Simulation summary

the H₃PO₄-assisted hydrolysis of the Si–Si bond in the silicon cluster model SiH(SiH₃)F-SiH₃ in aqueous solution (associative pathway, 3 additional explicit waters, etchant concentration 1 mol/L) was studied in ωB97M-V/C-PCM//B3LYP-D4 (remark: this method missed its lab check; in ωB97M-V/SMD it lies below a neighboring minimum, so is no barrier from that side), where its ΔG‡ of TS3 (step with 3 H transfers) with respect to the separated reactants at 25 °C equals 108.3 kJ/mol. a single W adatom on a single pseudomorphic layer of Pt on Ir(111) was studied in r2SCAN+rVV10 (remark: not checked against measurements; the added element's arrangement is assumed), where its hopping diffusion barrier E_hop along the lowest-barrier direction equals 0.295 eV and its E_exch, barrier for swapping with a top-layer atom equals 0.675 eV.